Compound; System; Theory; Remark; Result
Σ75 (7-51)[11-2] symmetric tilt grain boundary in fcc Ir; -; PBEsol + Landauer transport; the same calculation in r2SCAN missed its lab check; "AR 0.462 fΩ m²; mean electron reflectivity 48.5 %; ballistic Landauer conductance per unit area 1.052 ×10¹⁵ S/m²"
interface of fcc Cu(111) with overlying CsCl-type RuSi(110); stack order bottom → top, 20:9 coincidence-lattice match, strained by at most 1.1%, twist angle 14° between consecutive crystals' close-packed rows; LAK + Landauer transport; "the same calculation in r2SCAN missed its lab check on sharp joins of pure metals; an idealized interface"; "AR 3.57 fΩ m²; mean electron reflectance for upward incidence from the lower Cu 82.7 %; mean electron reflection probability for incidence from the upper RuSi 55.3 %; ballistic Landauer conductance per unit area 0.1935 ×10¹⁵ S/m²"
the Σ33 (714)[11-2] symmetric tilt grain boundary in CsCl-type RuAl; -; r2SCAN + Landauer transport; this method missed its lab check on pure metals' clean boundaries; "AR 1.18 fΩ m²; mean electron reflectivity 61.4 %; ballistic Landauer conductance per unit area 0.5199 ×10¹⁵ S/m²"
Σ25 (430)[001] symmetric tilt grain boundary in rock-salt ZrN; -; PBEsol + Landauer transport; "the same calculation in r2SCAN missed its lab check on pure metals' clean boundaries; may depend on the cell's size"; "AR 0.664 fΩ m²; mean electron reflectivity 42.9 %; ballistic Landauer conductance per unit area 0.6462 ×10¹⁵ S/m²"
Σ9 (552)/(-1-12)[1-10] asymmetric tilt grain boundary in CsCl-type IrAl; -; r2SCAN + Landauer transport; "this method missed its lab check on pure metals' clean boundaries; may not be converged"; "AR 11.5 fΩ m²; electron reflection coefficient R (mean), (552) side incidence 78.2 %; electron reflection coefficient R (mean), (-1-12) side incidence 78.1 %; ballistic Landauer conductance per unit area 0.06771 ×10¹⁵ S/m²"
Σ57 (445)[1-10] symmetric tilt grain boundary in bcc Mo; -; PBEsol + Landauer transport; the same calculation in r2SCAN missed its lab check; "AR 0.696 fΩ m²; mean electron reflectivity 46.5 %; ballistic Landauer conductance per unit area 0.6682 ×10¹⁵ S/m²"
asymmetric 52.2° grain boundary (5 -11 3)/(-5 -9 7) (Σ31) in CsCl-type NiAl; -; LAK + Landauer transport; "the same calculation in r2SCAN missed its lab check on pure metals' clean boundaries; may depend on the cell's size; a form of nearly equal energy has another resistance"; "AR 0.731 fΩ m²; electron reflection coefficient R (mean), (5 -11 3) side incidence 42.2 %; electron reflection coefficient R (mean), (-5 -9 7) side incidence 44.4 %; ballistic Landauer conductance per unit area 0.5920 ×10¹⁵ S/m²"
Σ41 (443)[1-10] symmetric tilt grain boundary in fcc Al; -; PBEsol + Landauer transport; the same calculation in r2SCAN missed its lab check; "AR 0.280 fΩ m²; mean electron reflectivity 29.2 %; ballistic Landauer conductance per unit area 1.041 ×10¹⁵ S/m²"
C54 TiSi2(001) / 3 atomic planes of N-terminated rock-salt TiN(111) / bcc Mo(110) junction; bottom layer first, surface-cell ratio 7:18:20, strain ≤ 3.1%, close-packed rows twisted 15° at the lower interface and 0° at the upper, axes ordered a < b < c; r2SCAN + Landauer transport; "this method missed its lab check on sharp joins of pure metals; an idealized interface; may not be converged"; "AR 3.67 fΩ m²; average reflected fraction of electrons incident from the lower TiSi2 crystal 61.9 %; mean reflection coefficient for electrons arriving from the top Mo layer 83.1 %; ballistic Landauer conductance per unit area 0.1977 ×10¹⁵ S/m²"
bcc-Ta(110)/hcp-Ru(0001) interface; energetically best of 3 small realizations, bottom/top, coincidence cell of 9:11 surface cells, strained by ≤ 0.1%, close-packed directions 5° apart, ≈50% of atoms swapped at random between the two planes in contact; PBEsol + SOC + Landauer transport; "the same calculation in r2SCAN missed its lab check on sharp joins of pure metals; the mixing is imposed, and needn't be stable"; "AR 0.956 fΩ m²; mean electron reflectance for upward incidence from the lower Ta 62.9 %; mean reflection coefficient for electrons arriving from the top Ru layer 61.0 %; ballistic Landauer conductance per unit area 0.6484 ×10¹⁵ S/m²"
asymmetric 45.0° grain boundary (4 -4 1)/(-1 -14 10) (Σ99) in fcc Cu; -; LAK + Landauer transport; "the same calculation in r2SCAN missed its lab check; a form of nearly equal energy has another resistance"; "AR 0.215 fΩ m²; mean electron reflectivity 20.0 %; ballistic Landauer conductance per unit area 0.9290 ×10¹⁵ S/m²"
bcc-W ATGB Σ3 (77-8)/(-1-14) (tilt axis [1-10]); -; PBEsol + SOC + Landauer transport; the same calculation in r2SCAN missed its lab check; "AR 1.29 fΩ m²; electron reflection coefficient R (mean), (77-8) side incidence 50.1 %; electron reflection coefficient R (mean), (-1-14) side incidence 51.4 %; ballistic Landauer conductance per unit area 0.3943 ×10¹⁵ S/m²"
43° asymmetric boundary joining the (-5 -3 4) and (0 -1 3) faces of two theta-CuAl2 grains; -; LAK + Landauer transport; the same calculation in r2SCAN missed its lab check on pure metals' clean boundaries; "AR 0.888 fΩ m²; electron reflection coefficient R (mean), (-5 -3 4) side incidence 44.1 %; electron reflection coefficient R (mean), (0 -1 3) side incidence 49.7 %; ballistic Landauer conductance per unit area 0.5282 ×10¹⁵ S/m²"
Mo/TaN/Mo sandwich with bcc (110) leads and ~15 Å of melt-quenched TaN; lowest-E of 3 small models, layers in order from the bottom up, parallel close-packed rows; r2SCAN + Landauer transport; "this method missed its lab check on sharp joins of pure metals; a learned potential made the glass"; "AR 5.74 fΩ m²; mean electron reflectivity 86.9 %; ballistic Landauer conductance per unit area 0.1514 ×10¹⁵ S/m²"
asymmetric 50.1° grain boundary (2 -3 0)/(-2 8 -7) (Σ39) in L12 Al3Sc; -; r2SCAN + Landauer transport; this method missed its lab check on pure metals' clean boundaries; "AR 1.80 fΩ m²; electron reflection coefficient R (mean), (2 -3 0) side incidence 50.8 %; electron reflection coefficient R (mean), (-2 8 -7) side incidence 50.5 %; ballistic Landauer conductance per unit area 0.2808 ×10¹⁵ S/m²"
interface between NaCl-type TiN(001) and fcc Al(111); bottom layer first, 10 lower to 12 upper surface cells, strain at most 3%, close-packed rows parallel; PBEsol + Landauer transport; "the same calculation in r2SCAN missed its lab check on sharp joins of pure metals; an idealized interface"; "AR 1.06 fΩ m²; average reflected fraction of electrons incident from the lower TiN crystal 51.9 %; mean reflection coefficient for electrons arriving from the top Al layer 61.9 %; ballistic Landauer conductance per unit area 0.5377 ×10¹⁵ S/m²"
hcp Ru(0001)/12.3 Si atoms per nm²/hcp Ru(0001) junction; bottom-to-top order, close-packed directions parallel; r2SCAN + Landauer transport; "this method missed its lab check on sharp joins of pure metals; an idealized interface; a lower structure may exist"; "AR 1.26 fΩ m²; mean electron reflectivity 68.1 %; ballistic Landauer conductance per unit area 0.5417 ×10¹⁵ S/m²"
fcc Cu(111) / Zr-terminated CrB-type ZrSi(010) junction; bottom layer first, 15 lower to 6 upper surface cells, strain at most 1.5%, close-packed rows parallel; PBEsol + Landauer transport; "the same calculation in r2SCAN missed its lab check on sharp joins of pure metals; an idealized interface"; "AR 3.89 fΩ m²; mean electron reflectance for upward incidence from the lower Cu 84.8 %; mean electron reflection probability for incidence from the upper ZrSi 46.7 %; ballistic Landauer conductance per unit area 0.1689 ×10¹⁵ S/m²"
the fcc Cu(111) / C11b Re2Al(103) junction; listed from the bottom up, matched at 18:5 surface cells, strained by up to 1.5%, each crystal's close-packed rows turned from the last one's by 3°; PBEsol + Landauer transport; "the same calculation in r2SCAN missed its lab check on sharp joins of pure metals; an idealized interface"; "AR 1.34 fΩ m²; mean electron reflectance for upward incidence from the lower Cu 65.4 %; mean electron reflection probability for incidence from the upper Re2Al 37.5 %; ballistic Landauer conductance per unit area 0.3841 ×10¹⁵ S/m²"
Σ3 (77-5)/(-1 -1 11)[1-10] asymmetric tilt grain boundary in rock-salt TiN; -; r2SCAN + Landauer transport; "this method missed its lab check on pure metals' clean boundaries; may not be converged"; "AR 1.96 fΩ m²; electron reflection coefficient R (mean), (77-5) side incidence 72.6 %; electron reflection coefficient R (mean), (-1 -1 11) side incidence 68.5 %; ballistic Landauer conductance per unit area 0.3600 ×10¹⁵ S/m²"
Rh2Si-terminated MnP-type RhSi(101) / 7 atomic planes of N-terminated rock-salt TiN(111) / Rh2Si-terminated MnP-type RhSi(101) junction; written from the bottom layer up, lattice-matched with 4:14:4 surface cells, strains up to 3.8%, close-packed rows misoriented by 8° at the lower interface and 8° at the upper, upper lead in the same crystal orientation as the lower; PBEsol + Landauer transport; "the same calculation in r2SCAN missed its lab check on sharp joins of pure metals; an idealized interface; may not be converged; a lower structure may exist"; "AR 9.73 fΩ m²; mean electron reflectivity 67.3 %; ballistic Landauer conductance per unit area 0.06917 ×10¹⁵ S/m²"
Ru(hcp)(0001) / a-Ti2ON, about 10 Å, melt-quenched / Ru(hcp)(0001); lowest-E of 3 small models, layers in order from the bottom up, parallel close-packed rows; PBEsol + Landauer transport; "the same calculation in r2SCAN missed its lab check on sharp joins of pure metals; a learned potential made the glass; the film is partly ordered; its magnetic state is unsure"; "AR 5.59 fΩ m²; mean electron reflectivity 90.4 %; ballistic Landauer conductance per unit area 0.1616 ×10¹⁵ S/m²"
Ir2Si-terminated MnP-type IrSi(101) / 4 atomic planes of hcp Ru(0001) / Ir2Si-terminated MnP-type IrSi(101) junction; bottom layer first, surface-cell ratio 3:12:3, strain ≤ 2.8%, close-packed directions parallel, both leads aligned; PBEsol + Landauer transport; "the same calculation in r2SCAN missed its lab check on sharp joins of pure metals; an idealized interface; may not be converged; a lower structure may exist"; "AR 7.73 fΩ m²; mean electron reflectivity 64.0 %; ballistic Landauer conductance per unit area 0.08279 ×10¹⁵ S/m²"
(111)-oriented fcc Cu/fcc Rh bimetallic interface; listed from the bottom up, coherent, strained by up to 3.1%, close-packed rows parallel; PBEsol + Landauer transport; "the same calculation in r2SCAN missed its lab check; an idealized interface"; "AR 0.387 fΩ m²; mean electron reflectance for upward incidence from the lower Cu 14.5 %; mean reflection coefficient for electrons arriving from the top Rh layer 58.7 %; ballistic Landauer conductance per unit area 0.9464 ×10¹⁵ S/m²"